DFT results

Ba6IrPt (space group R-3)
functional: DFT-PBEsol
remark: without LO-TO splitting
highest optical phonon frequency at Γ: 121 cm-1

Ca4PdAu2Ag (space group R-3m)
functional: DFT-PBEsol
remark: without LO-TO splitting
highest optical phonon frequency at Γ: 211 cm-1